DFT results

Mg3Al2Si3O12 garnet, neutral Al_Si defect, 80-atom supercell, elemental reference states by PBEsol+D3(BJ) (remark: doubtful: it includes the strain energy of another functional's geometry) => formation energy 2.70 eV
Ca3Sn (P63/mmc, no. 194), neutral Sn_i defect, 24-atom supercell, Sn-rich conditions by PBEsol => formation energy -0.01 eV
Ti3Cu (Pm-3n, no. 223), neutral B_i defect, 32-atom supercell, Ti-rich conditions by PBEsol => formation energy 0.76 eV
ordered AlAs0.25Sb0.75 (I-42m, no. 121), neutral V_As defect, 32-atom supercell, elemental reference states by PBEsol => formation energy 3.59 eV
Zr6BI12 (R-3, no. 148), neutral Zr_I defect (3-fold site), 38-atom supercell, elemental reference states by r2SCAN => formation energy 4.96 eV
ZrNbCN (Pmm2, no. 25), neutral V_Nb defect (next to 4 C and 2 N), 32-atom supercell, elemental reference states by r2SCAN => formation energy 4.04 eV
Sc3InO (Pm-3m, no. 221), neutral V_O defect, 35-atom supercell, elemental reference states by OFR2 (remark: doubtful: it includes the strain energy of another functional's geometry) => formation energy 6.50 eV
In2Al5AsSb6 (Imm2), neutral In-on-Al antisite (site 2 of 5), 28-atom cell, from the pure elements by r2SCAN+D3(BJ) (remark: doubtful: it includes the strain energy of another functional's geometry) => formation energy 0.03 eV
ordered Hg0.5Zn0.5Se (P1, no. 1), neutral V_Se defect (site 3 of 4), 32-atom supercell, elemental reference states by r2SCAN => formation energy 1.79 eV
BaZnOS (Pca21, no. 29), neutral S_i defect, 32-atom supercell, elemental reference states by HSE06 (remark: doubtful: it includes the strain energy of another functional's geometry) => formation energy 0.76 eV
Ca3Pd2Au (Cmmm, no. 65), neutral C_i defect, 24-atom supercell, elemental reference states by r2SCAN+SOC (remark: doubtful: it includes the strain energy of another functional's geometry) => formation energy 1.87 eV
VNiP (P-62m, no. 189), neutral vanadium antisite on the P site (9-fold site), 27-atom supercell, elemental reference states by HSE06 (remark: doubtful: it includes the strain energy of another functional's geometry) => formation energy 3.47 eV
Sc4Pt2PdCu (R-3m, no. 166), neutral Pd_Pt defect, 32-atom supercell, elemental reference states by PBEsol => formation energy 0.75 eV
InGaAl4Sb6 (P1, no. 1), neutral Sb_Al defect (site 2 of 4), 24-atom supercell, elemental reference states by PBEsol => formation energy 1.51 eV
Ba6PN2 (P-1, no. 2), neutral O_i defect, 36-atom supercell, elemental reference states by MS-PBEl (remark: doubtful: it includes the strain energy of another functional's geometry) => formation energy -4.59 eV
BaHfAs2 (P63/mmc), neutral Ba vacancy, 32-atom cell, from the pure elements by HSE06 (remark: doubtful: it includes the strain energy of another functional's geometry) => formation energy 3.82 eV
TiSi5C6 (R3, no. 146), neutral V_C defect (site 1 of 4), 48-atom supercell, elemental reference states by r2SCAN => formation energy 2.78 eV
PbSn2SSe2 (I4/mmm), neutral S vacancy, 30-atom cell, from the pure elements by SCAN+rVV10 (remark: doubtful: it includes the strain energy of another functional's geometry) => formation energy 2.46 eV
NiSiO3 (C2/c, no. 15), neutral V_O defect (site 3 of 3), 40-atom supercell, elemental reference states by r2SCAN+rVV10 (remark: doubtful: it includes the strain energy of another functional's geometry) => formation energy 5.90 eV
NbIr7 (Fm-3m, no. 225), neutral V_Ir defect (next to 12 Ir), 32-atom supercell, Ir-rich conditions by HSE06 (remark: doubtful: it includes the strain energy of another functional's geometry) => formation energy 2.30 eV
CrPt2Al (P4/mmm, no. 123), neutral Cr_Pt defect, 32-atom supercell, elemental reference states by SevenNet-l3i5 (machine-learned potential) => formation energy 0.94 eV
Ir3Rh2 (I4/mmm, no. 139), neutral V_Ir defect (next to 8 Ir and 4 Rh), 25-atom supercell, Rh-rich conditions by WC (remark: doubtful: it includes the strain energy of another functional's geometry) => formation energy 1.80 eV
ordered Na2AgP0.5Sb0.5 (Amm2, no. 38), neutral Na_Ag defect, 32-atom supercell, elemental reference states by LDA (remark: doubtful: it includes the strain energy of another functional's geometry) => formation energy 0.01 eV
TiNbW2Al12 (Pmmm, no. 47), neutral Nb_W defect, 32-atom supercell, elemental reference states by r2SCAN+SOC (remark: doubtful: it includes the strain energy of another functional's geometry) => formation energy -1.44 eV